Li2PtGa (F-43m) by r2SCAN meta-GGA -> C11 111 GPa, C12 82.9 GPa, C44 65.6 GPa